| crystal | symmetry | theory | formation energy [eV/atom] |
|---|---|---|---|
| In3PAs2 | P3m1 | PET-OMat-S (machine-learned potential) | -0.2 |
| SnHg3Se3Te | P4mm | DFT-LDA | -0.2 |
| tetragonal LiCsBr₂ | P4/mmm | PET-OMAD-S (machine-learned potential) | -1.6 |
| monoclinic Hf₃ZrTi₂N₆ | Pm | GGA-PBE | -1.7 |